Simulation summary

Q: What does DFT-r2SCAN give for InHf6N (R-3, #148)?
A: The DOS at EF is 0.74 per eV per atom.

Q: What does DFT-r2SCAN give for Na3CaB5O10 (P-1)?
A: The mean Bader charge on sodium atoms is 0.90 e, the mean Bader charge on calcium atoms is 1.64 e, the mean Bader charge on boron atoms is 2.41 e and the mean Bader charge on oxygen atoms is -1.64 e.

Q: What does DFT-r2SCAN give for Zn2Ga12Al5 (C2/m)?
A: The mean Bader charge on zinc atoms is 0.03 e, the mean Bader charge on gallium atoms is -0.27 e and the mean Bader charge on aluminum atoms is 0.64 e.

Task: estimate the DFT-r2SCAN result for HfNaKO3 (C2/c, #15).
Answer: energy above the hull (EAH) 60 meV atom⁻¹, cohesive energy of the solid 5.55 eV/atom, ρ 5.01 g/cm3 and ΔEf with SOC -2.743 eV/atom

Task: estimate the r²SCAN+rVV10 result for LaGdPI2 (P3m1).
Answer: enthalpy of formation -1.77 eV/atom

Q: What does DFT-r2SCAN give for Mg6Cu16Si7-type Ni16Nb6Ge7?
A: The minimum Ni–Ge interatomic distance is 2.30 Å and the minimum Nb–Ni interatomic distance is 2.72 Å.

Task: estimate the DFT-r2SCAN result for GaIn5Sr6 (Cmmm, #65).
Answer: unscreened Drude plasma frequency ħω_p 5.34 eV, lowest unscreened intraband plasma energy over electric-field directions 5.20 eV, energy of the lowest plasmon mode 10.12 eV, localized surface plasmon resonance quality factor −ε1/ε2 at 633 nm 0.96, total solar absorptance of an opaque surface 33 % and visible light transmittance of a 10 nm film 39 %

Q: What does DFT-r2SCAN give for Sn4Ni3MgSr2 (P-4m2, #115)?
A: The ρ × λ (worst axis) is 25.5 ×10⁻¹⁶ Ω m².

Q: What does r²SCAN+rVV10 give for ThNiRbS3 (Cmcm, #63)?
A: The enthalpy of formation is -1.62 eV/atom.

Task: estimate the DFT-r2SCAN result for NaLaSe2O6 (P21/c, #14).
Answer: elastic constant C46 -4.1 GPa

Task: estimate the r²SCAN+U result for PuHg2F8 (I-4, #82).
Answer: average atomic basin volume of mercury from Bader analysis 18.4 Å^3, average atomic basin volume of plutonium from Bader analysis 14.8 Å^3 and average atomic basin volume of fluorine from Bader analysis 14.2 Å^3

Q: What does DFT-r2SCAN give for MgAg5SbO6 (P-31c, #163)?
A: The silver 4d occupation number per atom is 9.8, the centre of gravity of the occupied Ag 4d states with respect to the top of the valence band is -3.29 eV, the antimony 5s occupation number per atom is 0.7, the centre of gravity of the occupied Sb 5s states with respect to the top of the valence band is -8.85 eV, the antimony 5p occupation number per atom is 1.1 and the centre of gravity of the occupied Sb 5p states with respect to the top of the valence band is -5.49 eV.

Task: estimate the DFT-r2SCAN result for In2CuPd9 (P4/mmm, #123).
Answer: minimum Pd–Cu interatomic distance 2.69 Å, Pd–Pd nearest-neighbor distance 2.69 Å and minimum Pd–In interatomic distance 2.80 Å

Task: estimate the DFT-r2SCAN result for PuTl2O4 (C2/m, #12).
Answer: volume 18.6 Å^3/atom

Task: estimate the DFT-r2SCAN result for Zr2ScAs3 (C2/m, #12).
Answer: absorptive part ε2 of the interband dielectric function averaged from 800 to 2500 nm 20

Task: estimate the DFT-r2SCAN result for TcAgLiCl6 (P-31c, #163).
Answer: average atomic basin volume of lithium from Bader analysis 3.6 Å^3, average atomic basin volume of silver from Bader analysis 19.4 Å^3, average atomic basin volume of technetium from Bader analysis 12.5 Å^3 and average atomic basin volume of chlorine from Bader analysis 27.6 Å^3